Simulation summary

Calculations on CuInW2O8 (C2/c) (+1% biaxial strain in the (001) plane, other dimensions held) with PBEsol yield a mean nearest-neighbour distance of 1.902 Å, a d_min(Cu–first shell) of 2.048 Å and a longest center-to-vertex distance in the Cu coordination polyhedron of 2.407 Å.